First-principles data

[r²SCAN+D3(BJ)] W₂MoSe₃Te₃ in Cm: density = 8.748 g/cm³, mean distance to the nearest neighbour = 2.595 Å, lattice constant a = 5.922 Å, lattice constant b = 10.26 Å, lattice constant c = 7.053 Å, β of the conventional cell = 106.3 °
[PBE] GeSnO4 in P21: density = 4.120 g/cm³, mean distance to the nearest neighbour = 1.837 Å, lattice constant c = 7.987 Å, β of the conventional cell = 90.14 °, mean distance from Sn to its 4 nearest neighbours = 1.978 Å
[PBE] Hf4Sn2SiGeO16 in P-4m2: density = 7.316 g/cm³, mean distance to the nearest neighbour = 1.876 Å, lattice constant a = 6.758 Å, lattice constant c = 6.501 Å, mean distance from Si to its 4 nearest neighbours = 1.662 Å, mean distance from Ge to its 4 nearest neighbours = 1.775 Å
[PBE] CdHg5SeS5 in Pm: density = 6.855 g/cm³, mean distance to the nearest neighbour = 2.593 Å, lattice constant a = 7.376 Å, lattice constant b = 4.263 Å, lattice constant c = 10.44 Å, β of the conventional cell = 90.03 °
[PBE] Ti₂SiO₆ in C2: density = 2.267 g/cm³, mean distance to the nearest neighbour = 1.715 Å, lattice constant a = 9.397 Å, lattice constant b = 5.641 Å, lattice constant c = 6.075 Å, β of the conventional cell = 90.40 °
[r²SCAN] Ba2SnPbS4 in P21: density = 5.009 g/cm³, mean distance to the nearest neighbour = 2.747 Å, lattice constant a = 6.192 Å, lattice constant b = 12.43 Å, lattice constant c = 6.302 Å, β of the conventional cell = 95.11 °
[PBEsol] Al₄B₄AsP₅Sb₂ in P1: density = 3.731 g/cm³, mean distance to the nearest neighbour = 2.121 Å, lattice constant a = 6.397 Å, lattice constant b = 6.979 Å, lattice constant c = 7.442 Å, mean distance from As to its nearest neighbour = 2.078 Å
[PBE] Pb₁₂S₁₀TeSe in C2/m: density = 7.450 g/cm³, mean distance to the nearest neighbour = 3.006 Å, lattice constant a = 14.87 Å, lattice constant b = 8.584 Å, lattice constant c = 12.88 Å, β of the conventional cell = 125.2 °
[PBE] zinc orthostannate in Pbam: density = 6.178 g/cm³, mean distance to the nearest neighbour = 1.976 Å, lattice constant a = 5.246 Å, lattice constant b = 9.728 Å, lattice constant c = 3.302 Å, mean distance from Zn to its 6 nearest neighbours = 2.339 Å [lab value: Zn2SnO4 (spinel, Fd-3m): density = 6.393 g/cm³ (X-ray density)]
[PBEsol] BiZnMgSbN₄ in I4̄m2: density = 8.055 g/cm³, mean distance to the nearest neighbour = 2.276 Å, lattice constant a = 4.570 Å, lattice constant c = 9.406 Å, mean distance from Mg to its 6 nearest neighbours = 2.283 Å, mean distance from Zn to its 6 nearest neighbours = 2.335 Å
[r²SCAN] Cs₂SiCl₅F in I4mm: density = 3.098 g/cm³, mean distance to the nearest neighbour = 2.412 Å, lattice constant a = 7.187 Å, lattice constant c = 10.18 Å, mean distance from F to its nearest neighbour = 1.659 Å, mean distance from Cl to its nearest neighbour = 2.239 Å
[PBEsol] CdZn₃Te₄ in P4̄3m: density = 5.761 g/cm³, mean distance to the nearest neighbour = 2.660 Å, lattice constant a = 6.180 Å, mean distance from Zn to its 4 nearest neighbours = 2.643 Å, mean distance from Cd to its 4 nearest neighbours = 2.780 Å